Computed values

formula & symmetry & theory & result \\
\hline
ScVIr$_{2}$Sb$_{2}$ & Pmn2$_{1}$ & r2SCAN meta-GGA & single-crystal elastic constant C44 72.5 GPa; single-crystal elastic constant C55 68.7 GPa; single-crystal elastic constant C66 58.1 GPa \\
Pt5B & P21/c & r2SCAN meta-GGA & n(Pt 5d) per atom summed over filled states 9.0; DOS-weighted average of E − E$_{F}$ over occupied Pt 5d states -3.27 eV; n(B 2p) per atom summed over filled states 2.4; DOS-weighted average of E − E$_{F}$ over occupied B 2p states -6.01 eV \\